Calculated properties

We ran DFT-PBEsol on Pd3Co3FeMn (C2/m, #12) and found that its magnetization M is 1.5 μB per atom.
We ran DFT-PBEsol on CoFe2Mn2(11-20) surface (R3m, #160) (film thickness 6.1 Å) (remark: doubtful) and found that its magnetization M is 0.7 μB per atom.